First-principles data

Formula; Symmetry; Method; Contrast of the mask's dense lines [%]; Mask's difference in best focus between two pitches [nm]
PuHg8; I4/mmm, tetragonal; Meep, on r²SCAN; 95.9; 17.7
Y5Te7; C2/m, monoclinic; Meep, on r²SCAN+rVV10; 95.1; 7.1